DFT results

According to DD-RSH-CAM, La at the Be position (La(Be)) in wurtzite beryllium monoxide [#186] (remark: this charge state isn't settled) has a distance from the La atom to its nearest neighbour, O (charge -5) of 2.21 Å and a displacement of the La atom from the lattice site (charge -5) of 0.20 Å. According to DD-RSH-CAM, La at the Mg position (La(Mg)) in normal spinel magnesium aluminium oxide (remark: this charge state isn't settled) has a distance from the La atom to its nearest neighbour, O (charge +1) of 2.16 Å and a displacement of the La atom from the lattice site (charge +1) of 0.01 Å. At the r2SCAN level, La on W's site in WO3 [P21/c] (remark: this charge state isn't settled) shows a distance from the La atom to its nearest neighbour, O (charge +3) of 2.18 Å, a displacement of the La atom from the lattice site (charge +3) of 0.40 Å, a distance from the La atom to its nearest neighbour, O (charge +1) of 2.29 Å, a displacement of the La atom from the lattice site (charge +1) of 0.78 Å, a distance from the La atom to its nearest neighbour, O (charge -1) of 2.25 Å and a displacement of the La atom from the lattice site (charge -1) of 0.52 Å. According to r2SCAN, La at the Ge position (La(Ge)) in alpha-quartz germanium(IV) oxide [#152] (remark: this charge state isn't settled) has a distance from the La atom to its nearest neighbour, O (charge -1) of 2.24 Å and a displacement of the La atom from the lattice site (charge -1) of 0.34 Å. At the DD-RSH-CAM level, La on Si's site in Si2ON2 [Cmc21] (remark: this charge state isn't settled) shows a distance from the La atom to its nearest neighbour, O (charge +3) of 2.16 Å, a displacement of the La atom from the lattice site (charge +3) of 2.50 Å, a distance from the La atom to its nearest neighbour, O (charge +1) of 2.12 Å, a displacement of the La atom from the lattice site (charge +1) of 2.00 Å, a distance from the La atom to its nearest neighbour, O (charge 0) of 2.11 Å and a displacement of the La atom from the lattice site (charge 0) of 1.86 Å. At the HSE06 level, La on In's site in ZnInGaO4 [R3m] (remark: this charge state isn't settled) shows a distance from the La atom to its nearest neighbour, O (charge 0) of 2.37 Å and a displacement of the La atom from the lattice site (charge 0) of 0.01 Å.